Computed values

wurtzite InN [P63mc], (11-20) surface, 5.3 Å film | DFT (PBEsol) | conduction band minimum below the vacuum level 4.87 eV; vs experiment: InN (P63mc): electron affinity = 5.8 eV
rhombohedral BiInSe2Te [R3m], atomically thin sheet, 1 layer thick | r2SCAN+D4 | conduction band minimum below the vacuum level 4.82 eV